tetragonal ordered AlAs0.4Sb0.6 (I-4m2, #119), +1% biaxial strain in the (001) plane by MS0 -> energy relative to the unstrained cell 1.668 meV/atom, mean in-plane stress, positive in tension 0.992 GPa
monoclinic Ag2ZnGeS3Te (Cm, #8), on the lattice of Ag2ZnSnS3Te by MN15 -> calculated band gap 2.6 eV